DFT results

rhombohedral Cd₄Zn₃S₆Se [R3m], -0.5% (0001) biaxial strain; PBEsol; energy relative to the unstrained cell: 0.384 meV/atom; mean in-plane stress, positive in tension: -0.545 GPa
InGa3As2Sb2 [R3m], +3% biaxial strain in the (11-20) plane, other dimensions held; PBEsol; energy relative to the unstrained cell: 18.86 meV/atom; mean in-plane stress, positive in tension: 3.435 GPa
tetragonal AlB₂N₃ [P4̄m2], +0.5% (001) biaxial strain; OFR2; energy relative to the unstrained cell: 0.594 meV/atom; mean in-plane stress, positive in tension: 3.007 GPa
Mn2PtGe [P4/mmm], -1.2% uniaxial strain along [100]; SevenNet-0 (machine-learned potential); energy relative to the unstrained cell: 0.458 meV/atom; uniaxial stress, positive in tension: -0.824 GPa
tetragonal ordered CdS₀.₇₅Se₀.₂₅ [I4/mmm], -1% axial strain in the [100] direction; r2SCAN; energy relative to the unstrained cell: 0.696 meV/atom; uniaxial stress, positive in tension: -1.081 GPa
trigonal BaCo₂F₆ [P3̄1m], +1.6% axial strain in the [112̄0] direction; MACE-MPA-0 (machine-learned potential); energy relative to the unstrained cell: 0.616 meV/atom; uniaxial stress, positive in tension: 0.746 GPa
triclinic CsSnGaF₆ [P1], -2.4% axial strain in the [001] direction; SG4; energy relative to the unstrained cell: 0.962 meV/atom; uniaxial stress, positive in tension: -0.324 GPa
rhombohedral YWN₃ [R3c], -3% axial strain in the [112̄0] direction; PET-OMat-S+D3(BJ) (machine-learned potential); energy relative to the unstrained cell: 7.161 meV/atom; uniaxial stress, positive in tension: -6.480 GPa